First-principles data

Formula  Case  Functional  Remark  Result
amorphous SiO2 with 4.1 Si-CH3 per nm²  O atom (bonded to C and Al, and to Si of the surface) of intact adsorbed AlMe2(OiPr), coverage 0.69 per nm²  r2SCAN+rVV10  one small patch, and a learned potential made the glass  bond length d(O-C) 1.47 angstrom; bond length d(O-Al) 1.85 angstrom; O(adsorbate)-Si(surface) bond distance 1.76 angstrom; z coordinate relative to the highest non-hydrogen atom of the slab without adsorbate -2.1 angstrom
Si(100)-(2×1), with one H on each dimer atom  O atom (in C2HF3O2; bonded to C, and to Si of the surface) of reacted CF3COOH (inserted into a surface Si-Si bond), coverage 0.85 per nm²  r2SCAN+rVV10  other products may be lower  bond length d(O-C) 1.40 angstrom; O(adsorbate)-Si(surface) bond distance 1.67 angstrom; z coordinate relative to the highest non-hydrogen atom of the slab without adsorbate 1.2 angstrom